First-principles data

[PBEsol] lanthanum copper oxytelluride in P4/nmm, (100) facet, film thickness 10.3 Å: E_surf = 0.70 J m-2
[PBE] TiNb5C3N3 in Cm, O substituting for C (site 2 of 3), 16.7% O: average DOS within approximately ±0.4 eV of the Fermi level = 0.381 states/eV per atom
[LDA] O3-LiMoO2, (11-20) facet, film thickness 4.1 Å (remark: doubtful: it includes the strain energy of another functional's geometry): E_surf = 2.28 J m-2
[PBEsol] TiIrSi2 in P21/m, (010) facet, film thickness 4.0 Å: E_surf = 1.66 J m-2
[PBEsol+SOC] SrAgSeF in P4/nmm, As substituting for Se, 25% As: theoretical largest spacing between adjacent energy levels near the Fermi level = 0.695 eV, theoretical E_LUMO − E_HOMO = 0.000 eV
[GFN1-xTB (tight binding)] niobium diselenide in P63/mmc, neutral Nb monovacancy, 24-site supercell: average DOS within approximately ±0.4 eV of the Fermi level = 1.062 states/eV per atom
[PET-MAD-S 1.6 (machine-learned potential)] Ga6AsP4N in P1: mean atomic volume = 18.9 Å^3/atom
[PBE] NiPtMn2 in I4/mmm (remark: not the ground state; doubtful): ΔH_mix relative to NiMn (P4/mmm) and PtMn (P4/mmm) = 4.914 meV/atom